Computed values

| Formula | Space group | System | Method | Result |
|---|---|---|---|---|
| NaMnCrS4 | Imma | - | PBE | V/N 19.8 Å3/atom |
| RbRuF6 | R-3 | - | r2SCAN+rVV10 | heat of formation -2.42 eV/atom |
| InThF7 | Pmmm | - | HSE06 | V/N 17.2 Å3/atom |
| Ba2SrPb2O7 | Cc | - | r2SCAN | ion-clamped dielectric constant (r²SCAN) 5.27 |
| ordered Ga0.5Al0.5Te | Pna21 | - | r2SCAN | magnetic moment per atom 0.00 μB per atom |
| defect chalcopyrite cadmium aluminum selenide | I-4 | - | an optimally tuned hybrid (PBE-based) | tuned amount of Fock exchange in the short range 36.1 %; mean-square spread of the Wannier orbital chosen for optimal tuning 2.79 Å² |
| CaUTe2 | P4/mmm | - | PBE | density 7.91 g cm⁻³; E_coh 4.10 eV/atom; density of states at the Fermi level 1.857 per eV per atom |
| LaTeBr | P4/nmm | - | r2SCAN+rVV10 | density 6.29 g cm⁻³; energy relative to the most stable decomposition products 27 meV/atom; E_coh 4.79 eV/atom |
| cubic double perovskite barium yttrium ruthenate | - | - | r2SCAN | heat of formation -2.75 eV/atom |
| LaYCI2 | R3m | start: r²SCAN | G0W0@r2SCAN | minimum direct gap from r²SCAN-based G₀W₀ 1.38 eV; minimum direct gap minus fundamental gap from G0W0 on top of r2SCAN 0.00 eV |
| calcium digermanide | P-3m1 | - | r2SCAN | heat of formation -0.56 eV/atom |
| LiGa | P63/mmc | - | r2SCAN | bulk modulus B 45 GPa |